a Mo/GaAs(001) stack was studied in DFT (r2SCAN), where its interfacial energy equals 1.47 J/m^2. Gd on Cd2SeTe(110) was studied in DFT (r2SCAN), where its interfacial energy equals -2.33 J/m^2. Within DFT (r2SCAN), an Os/In₂AsP(110) stack is found to have an interfacial energy of 1.35 J/m^2. Within DFT (r2SCAN), CoSi2 on CdS(000-1) is found to have an interfacial energy of 1.55 J/m^2. Within DFT (r2SCAN), a Li/BeTe(001) stack is found to have an interfacial energy of -2.70 J/m^2. a ScGe/SiGe(001) stack was studied in DFT (r2SCAN), where its interfacial energy equals 0.896 J/m^2. Within DFT (r2SCAN), a Ba/Ge(111) stack is found to have an interfacial energy of -1.54 J/m^2. Within DFT (r2SCAN), a Re/Ga₂AsSb(110) stack is found to have an interfacial energy of 1.36 J/m^2.